When reacted H2O2 (split into HO2 (on Hf) and H (on O)) on clean m-HfO<sub>2</sub>(-111) (adsorbate coverage of 0.76 per nm²) is calculated with r²SCAN on r²SCAN+rVV10 geometries (remark: other products may be lower), the adsorption-induced vacuum level shift ΔE<sub>vac</sub> (relative to the surface without adsorbate) is -0.26 eV.
When a perfect crystal of fcc Rh (uniaxial tensile strain perpendicular to (111) at 0 K, no Poisson contraction or shear, minimal cell precluding slip, positive in tension) is calculated with RPBE, the normal stress at 18% elongation is 34.9 GPa, the normal stress at 21% elongation is 35.0 GPa, the normal stress at 21.75% elongation is 34.9 GPa, the normal stress at 22.5% elongation is 34.8 GPa, the normal stress at 24% elongation is 34.4 GPa and the normal stress at 27% elongation is 33.3 GPa.
We ran r²SCAN-D4/SMD//B3LYP-D4 on the aqueous cleavage of the Si-O bond of Si(OSiH3)(OH)2-OSiH3 (a cluster model of SiO2) by water (helped by acetic acid) (3 further explicit waters, etchant at 1 mol/L, associative path) (remark: this method missed its lab check) and found that its reactant-complex free energy at 25 °C, referenced to the free reactants is 8.4 kJ/mol, its activation free energy from the separated reactants to the first transition state (Si–O bond formation) at 25 °C is 59.1 kJ/mol, its Gibbs energy change from the separated reactants to the first intermediate (adduct) at 25 °C is 47.1 kJ/mol, its Gibbs energy ΔG of the 2nd intermediate (addition complex) relative to the infinitely separated reactants at 25 °C is 65.2 kJ/mol, its relative free energy ΔG of the adduct INT3 at 25 °C with the separated reactants as reference is 69.3 kJ/mol and its G(product complex) − G(separated reactants) at 25 °C is 25.5 kJ/mol.
When Te-for-Se substitution in a freestanding 1T-phase ZrSe<sub>2</sub> monolayer is calculated with HSE06, the stable charge state at midgap Fermi level is 0.00 e and the one and only stable charge state is 0.00 e.
We ran scalar-relativistic r²SCAN on the Al–Sb pair (neutral atoms, isolated) (lowest-lying state found, rV(r)/(Z_1Z_2) in atomic units) (remark: not checked against measurements; the basis may hold a barely bound electron too tightly) and found that its V(r)/[Z₁Z₂e²/(4πε₀r)] at a separation of 0.4 Å is 0.0985.
We ran transition-state theory on HSE06-D3(BJ)//r²SCAN+rVV10 on HfCl4 adsorbed on a full inhibitor layer of ethanol (bound by EtOH + OH* → C2H5O* + H2O; 4.1 per nm²) on amorphous TiO<sub>2</sub> with 4.1×10¹⁴ OH/cm² (1.46 nm² periodic slab model) (remark: not checked against measurements; one patch of a glass that a learned potential made; with estimated vibrations) and found that its Arrhenius parameter E<sub>a</sub> of molecular desorption at 250 °C is 1.87 eV, its common logarithm of k<sub>des</sub> in s⁻¹ for the molecularly adsorbed species leaving intact at 150 °C is -3.7, its common logarithm of k<sub>des</sub> in s⁻¹ for the molecularly adsorbed species leaving intact at 250 °C is 0.5 and its common logarithm of k<sub>des</sub> in s⁻¹ for the molecularly adsorbed species leaving intact at 350 °C is 3.4.
When an N atom (in C9H17N2Zr; bonded to 2 C and Zr; accepting an H bond from O; one of 2 alike) of the adsorbed product of the step O-H* + ZrCp(NMe2)3 → O-Zr(C5H5)(NMe2)2* + HNMe2 on α-cristobalite SiO2(101) with 4.9 single silanols per nm² (coverage 0.61 per nm²) is calculated with r²SCAN on r²SCAN+rVV10 geometries (remark: the product may have lower forms), the ground-state Bader charge of N is -1.30 e, the QTAIM charge of N in the presence of the core hole, including the hole's charge is -1.21 e, the adsorbate Bader electron gain in the core-hole state (overstates charge transfer) is 0.14 and the difference between the highest and lowest initial-state N 1s shifts of like atoms is 0.10 eV.
When an O atom (bonded to 2 In, 1 Ga and 1 Zn; 3.63 Å from the defect) at interstitial H (charge +1; as a hydroxyl; nearest metals Zn at 2.5 Å, Ga at 2.5 Å, In at 2.6 Å, In at 3.4 Å and In at 3.4 Å) in amorphous InGaZnO<sub>4</sub> is calculated with LAK on r²SCAN geometries (remark: such values missed their lab check; a learned potential made the glass), the nuclear quadrupole coupling constant C_Q of ¹⁷O is 2.82 MHz.
We ran RPBE ΔSCF on r²SCAN+rVV10 geometries on a surface Ru atom (bonded to 9 Ru, and to O of the adsorbate; 0.1 Å above the adsorbate-free surface's top heavy atom; one of 2 alike) beside intact adsorbed MoO2Cl2 on clean (0001) surface of ruthenium (adsorbate coverage of 0.99 per nm²) (remark: its lab check passed, but had no case like this; partly dissociated, with a bond stretched by over 18%; at best metastable, as a reacted form is lower) and found that its binding energy of the Ru 3d5/2 photoemission line (zero at the Fermi level, calibrated using one measured line) is 279.91 eV and its Ru 3d5/2 relative binding energy (substrate line set to zero) is -0.08 eV.
We ran r²SCAN+rVV10 on w-GaN:Lu with Lu at 16.7% of cation sites ((0001) growth plane, -3% biaxial strain, one quasi-random Ga<sub>40</sub>Lu<sub>8</sub>N<sub>48</sub> simulation cell, free of domain walls) and found that its clamped-ion term e33^(0) is -0.99 C m⁻², its internal-strain part of the piezoelectric stress constant e33 is 1.59 C m⁻² and its clamped-ion elastic constant C33 is 444 GPa.
We ran RPBE on r²SCAN+rVV10 geometries on one Ru atom on free-standing monolayer h-BN with a single B vacancy whose 3 rim atoms are replaced by O (remark: the same calculation in r2SCAN+rVV10 missed its lab check) and found that its binding energy at the most stable site, relative to the free atom (positive = bound) is 0.16 eV, its relative energy of the permeation transition state (reference: isolated atom) is 1.97 eV, its most favourable site energy, adatom on the perfect sheet taken as zero is 0.19 eV and its transition-state energy of through-layer migration, adatom on the pristine layer as reference is 2.31 eV.
When gaseous InMe2(vinyl)⁺ (doublet, cation of: dimethyl(vinyl)indium) is calculated with ωB97X-D3(BJ), the net atomic charge of indium in the Hirshfeld scheme is 0.79 e, the least positive Hirshfeld charge on one methyl ligand is -0.01 e, the max. Hirshfeld charge on one Me ligand is 0.22 e, the Hirshfeld charge of the vinyl ligand is 0.00 e, the Hirshfeld N<sub>α</sub> − N<sub>β</sub> for the In atom is 0.14 and the Hirshfeld spin population per methyl ligand (minimum value) is 0.05.
When Ge_Ga at the ISF on the (111) plane in gallium monoarsenide (space group F-43m) (defect charge of +1) is calculated with PBEsol on rescaled r²SCAN geometries (VASP) (remark: not checked against measurements; uncertain by about 0.005 eV from the potential step across the fault), the dopant segregation energy at the site closest to the fault plane, taken from the side of the polar fault with the lower dopant energy, negative values meaning segregation is favored is -0.006 eV.
When AlCl on Cu(111) (periodic surface cell of 0.9 square nanometres) is calculated with rev-vdW-DF2, the work function for an areal density of 1.1 adsorbates per nm² is 5.25 eV, the layer-averaged Bader charge of the adsorbates at a surface density of 1.1 nm⁻² is 0.80 e, the work function for an areal density of 6.7 adsorbates per nm² is 4.68 eV, the layer-averaged Bader charge of the adsorbates at a surface density of 6.7 nm⁻² is 0.56 e, the work function for an areal density of 10.0 adsorbates per nm² is 5.08 eV and the layer-averaged Bader charge of the adsorbates at a surface density of 10.0 nm⁻² is 0.60 e.
When the gas-phase proton-transfer reaction IrF<sub>6</sub> + HCl → IrClF<sub>5</sub> + HF is calculated with r²SCAN-D4 on a saddle from the learned potential OrbMol-v2 (remark: not checked against measurements; DFT didn't confirm this saddle; strong spin-orbit coupling is left out), the transition-state electronic energy relative to the separated reactants (quartet path, step 1 of 2) is 2.9 kJ/mol.
We ran transition-state theory on r²SCAN+rVV10 on the reaction Hf(OiPr)4 → Hf(OiPr)3* + OiPr* (Hf(OiPr)4 = tetraisopropoxohafnium) at a full inhibitor layer of bis(dimethylamino)dimethylsilane (bound by SiMe2(NMe2)2 → SiC4H12N* + C2H6N*; 1.3 per nm²) on bare tungsten(110) (1.48 nm² supercell, gas pressure 10 Pa) (remark: not checked against measurements; from a constrained structure, not a true saddle; the inhibitors move aside, over an unknown barrier; with estimated vibrations) and found that its log10(A / s⁻¹) for the reaction from the adsorbed state at 250 °C is 10.3 and its log10[k(250 °C)/s⁻¹] for the adsorbed precursor state reacting is -9.8.
When gaseous SiHCl3 (10 Pa in 100 Pa of N2) is calculated with unimolecular rate theory on ωB97M-V//PBE0-D3(BJ) (remark: this method missed its lab check on main-group rates), the lg(k/s⁻¹) at 100 °C, total for one-step unimolecular decomposition is -26.6, the lg(k/s⁻¹) at 200 °C, total for one-step unimolecular decomposition is -18.0, the lg(k/s⁻¹) at 300 °C, total for one-step unimolecular decomposition is -12.5, the lg(k/s⁻¹) at 400 °C, total for one-step unimolecular decomposition is -8.6 and the T(k<sub>tot</sub> = 0.01 s⁻¹) for one-step unimolecular decomposition is 715 °C.
When the reaction Al(CH3CH(CH2)CH3)(CH3CH(CH3)O)* → Al(CH3CH(CH3)O)* + CH3CH(CH2)CH3* on Al-terminated γ-TiAl(110) is calculated with optB88-vdW//rev-vdW-DF2 (remark: the same calculation in rev-vdW-DF2 missed its lab check), the E<sub>a</sub> from the adsorbed reactant is 1.01 eV.
We ran ωB97M-V/SMD//B3LYP-D4 on aqueous-phase, H<sub>2</sub>PO<sub>4</sub>⁻-mediated Si–N hydrolysis of the SiN_x cluster model Si(OH)<sub>3</sub>-NHSiH<sub>3</sub> (associative pathway, 3 additional explicit waters, etchant concentration 1 mol/L) (remark: this method missed its lab check) and found that its electronic energy of the reactant complex relative to the isolated reactants is -54.2 kJ/mol, its ΔE<sub>elec</sub> of TS1 (Si-O formation) vs. separated reactants is -10.6 kJ/mol, its electronic energy of the first intermediate (adduct) relative to the separated reactants is -33.2 kJ/mol, its ΔE<sub>elec</sub> of the H-transfer transition state TS2 vs. separated reactants is -33.0 kJ/mol, its electronic energy of the adduct intermediate IM2 with respect to the separated reactants is -51.3 kJ/mol and its electronic energy of the third transition state (Si–N bond breaking) with respect to the separated reactants is -34.6 kJ/mol.
We ran LAK on r²SCAN geometries on an O atom (neighbours Zn at 1.95 Å (which has 3 O), In at 2.17 Å (6 O), In at 2.20 Å (6 O), In at 2.23 Å (6 O); 2.58 Å from the defect) at interstitial H (charge 0; as H on metal; nearest metals Zn at 1.7 Å, Zn at 1.8 Å, Zn at 3.0 Å, In at 3.6 Å and In at 3.7 Å) in a-In–Ga–Zn–O with cation ratio In:Ga:Zn = 3:1:2 (remark: a learned potential made the glass; the structure isn't a minimum in HSE06; this form is never the stable one in HSE06) and found that its contact hyperfine parameter for O-17 is -22.9 MHz, its ¹⁷O hyperfine tensor eigenvalue closest to zero is -5.0 MHz, its intermediate-magnitude ¹⁷O A-tensor principal component is -5.3 MHz and its principal value of A(¹⁷O) with the largest magnitude is -58.4 MHz.
We ran r²SCAN on platinum (space group Fm-3m) (shear plane (111), shear direction [1-10], remaining stresses zero) (remark: a lower, probably false magnetic state was set aside) and found that its strain perpendicular to the slip plane at a shear strain of 7% is 1.6 %.
We ran LAK on r²SCAN geometries on a Ga atom (bonded to 4 O; 3.96 Å from the defect) at an O vacancy (charge +2; the missing O was bonded to 2 In, 1 Ga and 1 Zn; nearest metals Ga at 2.1 Å, In at 2.4 Å, In at 2.5 Å, Zn at 2.7 Å and In at 3.0 Å) in a-In–Ga–Zn–O with cation ratio In:Ga:Zn = 4:2:3 (remark: such values missed their lab check; a learned potential made the glass) and found that its quadrupole interaction constant C_Q of the ⁷¹Ga nucleus is 15.5 MHz.
We ran r²SCAN+rVV10 on the reaction [C6H4N3]* + Mo(CO)6 → [C6H4N3]Mo(CO)5* + CO at a full inhibitor layer of benzotriazole (bound by benzotriazole + NH2* → C6H4N3* + NH3; 3.4 per nm²), less one molecule per cell, on amorphous Si3N4 with 4.3 NH2 and 4.3 NH per nm² (1.16 nm² cell) (remark: not checked against measurements; an unconfirmed saddle; its edge-sharing tetrahedra may be unusually reactive; one patch of a glass that a learned potential made; the slab has a lower form) and found that its transition-state energy relative to the separated reactants is 0.73 eV and its ΔE‡ (from the adsorbed state) is 1.42 eV.
When Bi on Zr's site in HfZrO4 (space group P-1) (an ordered alloy) is calculated with HSE06 (remark: spin-orbit coupling matters here, and is left out; the host's gap may be too narrow; this method missed its lab check), the (+/-) level relative to the valence band maximum is 2.02 eV and the (+/-) level's depth below the conduction band minimum is 3.43 eV.
We ran rev-vdW-DF2 on r²SCAN+rVV10 geometries on Re single atom + V_S(top) + V_S(bottom), same column, in free-standing 1H-WS<sub>2</sub> monolayer (remark: not checked against measurements; assumes that the spin changes freely; leaving the opening costs more) and found that its out-of-plane migration barrier through the layer from the landing site is 2.65 eV.
We ran RPBE//rev-vdW-DF2 on the reaction Mo(NH3)Br4* → Mo(HBr)(NH2)Br3* on Mo/N-terminated β-Mo2N(001) (remark: this method puts whole depositions too far uphill) and found that its reaction energy at infinite separation of the adsorbed species is 1.22 eV.
When the mean line of the regular O atoms 3 to 5.5 Å from the metal in the amorphous Al2O3 in a stack of amorphous Al<sub>2</sub>O<sub>3</sub> capacitor with TiN(001) electrodes is calculated with r²SCAN ΔSCF (remark: one small model of the interface; the stack has a lower, rebuilt form; the oxide's binding energies are probably too high), the oxygen 1s photoelectron binding energy E<sub>b</sub> below the Fermi level, calibrated to one experimental reference line is 532.75 eV.
When an O atom (neighbours Ga at 1.79 Å (which has 4 O), Zn at 1.93 Å (4 O), Zn at 1.94 Å (4 O); 3.59 Å from the defect) at an O vacancy (charge +2; the missing O was bonded to 1 In, 1 Ga and 2 Zn; nearest metals Ga at 2.0 Å, Zn at 2.1 Å, Zn at 2.6 Å, In at 2.7 Å and Zn at 3.2 Å) in a-In–Ga–Zn–O with cation ratio In:Ga:Zn = 1:1:4 (convolved with a 1 eV broadening function, energies calibrated on the observed peak of ZnO) is calculated with r²SCAN with half a core hole (remark: not checked against measurements; a learned potential made the glass; includes a lasting rearrangement of the glass), the X-ray absorption cross-section σ at O K-edge peak 1 of 2 is 0.59 Mb and the peak absorption cross section at the oxygen K edge (2nd peak out of 2) is 1.41 Mb.
When Pd<sub>i</sub> in hexagonal boron nitride (Δμ<sub>i</sub> = 0 for all elements, relative to the elemental phases) is calculated with HSE06 (remark: a lower state may be missing; a hybrid suits this metal reservoir poorly; not checked against measurements), the defect formation energy with E<sub>F</sub> halfway between the VBM and CBM is 2.90 eV, the most stable charge state with the Fermi level at midgap is 0.00 e, the E<sub>f</sub>(q = +2, E<sub>F</sub> = E<sub>VBM</sub>) is 1.31 eV, the E<sub>f</sub>(q = +1, E<sub>F</sub> = E<sub>VBM</sub>) is 1.38 eV, the E<sub>f</sub>(q = 0, E<sub>F</sub> = E<sub>VBM</sub>) is 2.90 eV and the E<sub>f</sub>(q = -2, E<sub>F</sub> = E<sub>VBM</sub>) is 13.10 eV.
We ran PBEsol on HSE06 geometries on interstitial B in zinc-blende SiGe (space group F-43m) (an ordered alloy, charge 0, spin 1/2, about Cs symmetry, nucleus: Si with 4 Ge at 2.40 to 2.46 Å, 5.85 Å from the atom with the most spin) (remark: this charge is never the stable one; the isotropic part lacks core polarization) and found that its isotropic ²⁹Si hyperfine parameter A<sub>iso</sub> is -54.3 MHz and its anisotropic HF interaction constant b for ²⁹Si (defined by A∥ = a + 2b) is -3.89 MHz.
We ran harmonic transition-state theory on rev-vdW-DF2 on the surface reaction Al(CH<sub>3</sub>)(ads) + H(ads) → Al(ads) + CH<sub>4</sub>(ads) on Mo(110) (remark: this method missed its lab check on barriers; only an estimate, as no saddle converged) and found that its base-10 logarithm of the per-site forward rate constant in s⁻¹ at 200 °C and unit coverages is -2.2, its base-10 logarithm of the per-site forward rate constant in s⁻¹ at 300 °C and unit coverages is 0.1, its base-10 logarithm of the per-site forward rate constant in s⁻¹ at 400 °C and unit coverages is 1.7 and its 300 °C reverse rate constant per site at unit coverages, log10(k/s⁻¹) is 5.1.
When w-BeO:Zn with Zn at 41.7% of cation sites (zero external stress, random alloy modelled by one Be<sub>28</sub>Zn<sub>20</sub>O<sub>48</sub> SQS, no domain walls) is calculated with r²SCAN (remark: not checked against measurements; uncertain, as one strain is very soft), the piezoelectric modulus d<sub>33</sub> is 3.7 pm/V, the piezoelectric modulus d<sub>31</sub> is -1.9 pm/V and the piezoelectric modulus d<sub>15</sub> is -2.5 pm/V.